Computed values

CaRuIn$_{4}$ (No. 51)
functional: r²SCAN
L* (CIELAB colour): 80
a*: -1
b*: 1
C*: 2

Y$_{2}$Cu$_{15}$Al$_{2}$ (No. 166)
functional: r²SCAN
L* (CIELAB colour): 84
a*: 2
b*: 4
C*: 4

PdAu3Al2 (C2/m)
functional: r²SCAN
L* (CIELAB colour): 84
a*: 1
b*: 9
C*: 9

CuZn$_{2}$GeSe$_{4}$ (No. 121)
functional: r²SCAN
L* (CIELAB colour): 56
a*: 4
b*: -5
C*: 6

Ag$_{3}$Zn$_{5}$ (No. 65)
functional: r²SCAN
L* (CIELAB colour): 85
a*: 0.00
b*: -1
C*: 1

Ta$_{2}$NiS$_{6}$ (No. 12)
functional: r2SCAN+rVV10
L* (CIELAB colour): 64
a*: 0.00
b*: -1
C*: 1

Sr$_{2}$ZnIn (No. 123)
functional: r²SCAN
L* (CIELAB colour): 81
a*: 2
b*: -3
C*: 4

LiPdCd (No. 156)
functional: r²SCAN
L* (CIELAB colour): 81
a*: -1
b*: 5
C*: 5

Pd$_{6}$Ag$_{5}$Au (No. 12)
functional: r²SCAN
L* (CIELAB colour): 80
a*: 0.00
b*: 2
C*: 2

Ca$_{4}$Mg$_{2}$Zn$_{3}$ (No. 12)
functional: r²SCAN
L* (CIELAB colour): 85
a*: 4
b*: 9
C*: 10

Mg$_{2}$TaNbN$_{4}$ (No. 10)
functional: r²SCAN
L* (CIELAB colour): 47
a*: 20
b*: -23
C*: 31

La$_{3}$Ru$_{2}$Ag (No. 123)
functional: r²SCAN
L* (CIELAB colour): 79
a*: -1
b*: -1
C*: 2

CaYNi$_{4}$Si$_{4}$ (No. 123)
functional: r²SCAN
L* (CIELAB colour): 71
a*: 7
b*: 4
C*: 8

Nb$_{4}$NiSi (No. 124)
functional: r²SCAN
L* (CIELAB colour): 82
a*: -2
b*: 5
C*: 5

ScZrCSe (P63mc)
functional: r²SCAN
L* (CIELAB colour): 69
a*: -5
b*: 0.00
C*: 5

PdPt2AgB (P4/mmm)
functional: r²SCAN
L* (CIELAB colour): 84
a*: 1
b*: 7
C*: 7

Nb$_{3}$InSn (No. 11)
functional: r²SCAN
L* (CIELAB colour): 77
a*: 0.00
b*: 2
C*: 2

Sc$_{3}$PtCu$_{2}$ (No. 164)
functional: r²SCAN
L* (CIELAB colour): 69
a*: 8
b*: 18
C*: 20

LaAu$_{2}$InGa (No. 129)
functional: r²SCAN
L* (CIELAB colour): 80
a*: -2
b*: 14
C*: 15

Cs$_{3}$In$_{2}$Cl$_{7}$ (No. 139)
functional: r2SCAN+rVV10
L* (CIELAB colour): 21
a*: -2
b*: -13
C*: 13

MgCu$_{5}$Au$_{6}$ (No. 71)
functional: r²SCAN
L* (CIELAB colour): 85
a*: 5
b*: 14
C*: 15

SrAl$_{7}$ (No. 225)
functional: r²SCAN
L* (CIELAB colour): 92
a*: 0.00
b*: -1
C*: 1

Sc$_{2}$ZrZn (No. 123)
functional: r²SCAN
L* (CIELAB colour): 77
a*: -1
b*: 2
C*: 2

LaCuGaAl (No. 160)
functional: r²SCAN
L* (CIELAB colour): 74
a*: 0.00
b*: 3
C*: 3

BaMgIrIn2 (P4/mmm)
functional: r²SCAN
L* (CIELAB colour): 74
a*: -1
b*: -3
C*: 3

V4W3Mo4 (I4/mmm)
functional: r²SCAN
L* (CIELAB colour): 80
a*: 1
b*: 1
C*: 1

YMg2As2 (P-3m1)
functional: r²SCAN
L* (CIELAB colour): 56
a*: 0.00
b*: -16
C*: 16

MnFe$_{2}$Pt (No. 139)
functional: r²SCAN
L* (CIELAB colour): 80
a*: 0.00
b*: 0.00
C*: 0.00

Mg3ZrRh4 (P4/mmm)
functional: r²SCAN
L* (CIELAB colour): 79
a*: 0.00
b*: 4
C*: 4

ZrFeZn$_{4}$ (No. 216)
functional: r²SCAN
L* (CIELAB colour): 79
a*: 0.00
b*: 2
C*: 2

SrIn$_{4}$Sn$_{4}$ (No. 137)
functional: r²SCAN
L* (CIELAB colour): 90
a*: -1
b*: 2
C*: 2

La$_{2}$AuGa$_{2}$ (No. 12)
functional: r²SCAN
L* (CIELAB colour): 77
a*: 0.00
b*: 2
C*: 2